{"compound": "Sr4N2ClI", "space_group": "R-3m", "method": "PET-OMat-S (machine-learned potential)", "remark": "without LO-TO splitting", "maximum zone-center phonon frequency (no LO-TO splitting) [cm-1]": 410}
{"compound": "Sc4Se3SCl4", "space_group": "Fmm2", "system": "-1% biaxial strain in the (001) plane", "method": "SevenNet-l3i5+D3(BJ) (machine-learned potential)", "remark": "without LO-TO splitting", "maximum zone-center phonon frequency (no LO-TO splitting) [cm-1]": 316}
{"compound": "monoclinic Pd4AuSn", "space_group": "C2/m", "system": "under uniaxial strain of +1.5% in the [001] direction", "method": "PBEsol", "remark": "without LO-TO splitting", "maximum zone-center phonon frequency (no LO-TO splitting) [cm-1]": 204}
{"compound": "hexagonal HfPdSi", "space_group": "P-62m", "method": "PBEsol", "remark": "without LO-TO splitting", "maximum zone-center phonon frequency (no LO-TO splitting) [cm-1]": 357}